We ran PET-OMat-S (machine-learned potential) on the (010) surface of VCoSi (space group Pnma) (5.3 Å film) and found that its specific surface energy is 2.81 J/m^2.
We ran MACE-MPA-0+D3(BJ) (machine-learned potential) on the (001) face of YTaO4 (yttrium tantalate) (space group P21/c) (3.8 Å thick layer) and found that its specific surface energy is 1.12 J/m^2.
We ran PBE on the (0001) surface of beta-Ge3N4 (space group P63/m) (4.6 Å film) (remark: doubtful: it includes the strain energy of another functional's geometry) and found that its specific surface energy is 1.94 J/m^2.
When Al2NiCo (110) (space group P4/mmm) (7.9 Å thick layer) is calculated with r2SCAN, the specific surface energy is 2.03 J/m^2.
We ran PBE+D3(BJ) on Al2InPAs2 (100) (space group Imm2) (6.1 Å thick layer) (remark: doubtful: it includes the strain energy of another functional's geometry) and found that its specific surface energy is 0.93 J/m^2.
When alpha-nickel(II) sulfide (11-20) (5.1 Å thick layer) is calculated with LDA, the specific surface energy is 0.86 J/m^2.
We ran SevenNet-0 (machine-learned potential) on the (100) surface of SrPd2As2 (space group I4/mmm) (4.4 Å film) and found that its specific surface energy is 0.51 J/m^2.
We ran PBE on the (100) surface of TiPtSi2 (space group Pmn21) (6.0 Å film) (remark: doubtful: it includes the strain energy of another functional's geometry) and found that its specific surface energy is 1.08 J/m^2.
When the (001) surface of Li (space group Fm-3m) (6.5 Å film) is calculated with revPBE, the specific surface energy is 0.44 J/m^2.
When the (110) surface of rock-salt LaSe (space group Fm-3m) (12.8 Å film) is calculated with r2SCAN, the specific surface energy is 0.94 J/m^2.
When the (100) surface of PrFe2GaSb (space group I4mm) (4.1 Å film) is calculated with SevenNet-l3i5 (machine-learned potential), the specific surface energy is 0.97 J/m^2.
We ran PBEsol on the (11-20) surface of Sc2V (space group P-6m2) (4.7 Å film) and found that its specific surface energy is 1.49 J/m^2.